Simulation summary

DFT-r2SCAN predicts that Y_Sc in a sheet of scandium(III) selenide (Sc₂Se₃) (1 in every 14 substituted) has a lattice constant a of 3.898 Å, a height between the outermost atoms of 6.278 Å, a mean distance from the doped site to its 6 nearest neighbours of 2.845 Å and a change in area per atom of 1.065 %.